Calculated properties

Within r2SCAN+rVV10, the Mössbauer signal from 121Sb nuclei in Sb3TeSe6 (space group P21/m, No. 11) is found to have a mean IS (vs. InSb) of -6.75 mm/s.